Computed values

formula  space group  case  functional  remark  result
Sr3(BO3)2  R-3c  -  hybrid DFT (HSE06)  -  computed band gap 6.41 eV
NaMgAlIrO6  R3  -  r2SCAN+rVV10  -  mass density 6.04 g cm⁻³; formation energy with respect to competing phases 91 meV/atom; cohesive energy per atom 5.13 eV/atom
CrRuSbO7  P-1  -  r2SCAN+U+rVV10  the magnetic order is undecided  max. atomic moment 2.16 Bohr magnetons; net magnetization 0.00 T; magnitude of the spin polarization at the Fermi level 0.00 %; ferromagnetic stabilization energy relative to the lowest competing magnetic order -6 meV per magnetic atom
CuSnOF7  P-1  -  r2SCAN+rVV10  -  max. atomic moment 1.11 Bohr magnetons; net magnetization 0.00 T; magnitude of the spin polarization at the Fermi level 0.00 %; ferromagnetic stabilization energy relative to the lowest competing magnetic order -47 meV per magnetic atom
YCu5O4  P2/c  -  DFT (r2SCAN)  -  E_f -1.31 eV/atom
V7CrGa4N4  P-3m1  -  DFT (r2SCAN)  -  incompressibility 166 GPa
Cu2GeO4  P42/mcm  -  r2SCAN+U  -  mass density 5.37 g cm⁻³; formation energy with respect to competing phases 93 meV/atom
CaPm2TlN  P4/mmm  (110) surface  r2SCAN+rVV10  -  electron work function 2.30 eV
NaCa5MgNi3O12  C2  -  DFT (r2SCAN)  -  computed band gap 0.81 eV
Y2IrO5  P-4m2  -  DFT (r2SCAN)  -  mass density 7.27 g cm⁻³; formation energy with respect to competing phases 76 meV/atom; cohesive energy per atom 6.41 eV/atom
Zn2(SeO3)(SeO4)  P1  -  hybrid DFT (HSE06)  -  computed band gap 5.02 eV
Bi2AlO5  Pmc21  nonmagnetic calculation  r2SCAN+U+rVV10  -  computed band gap 1.44 eV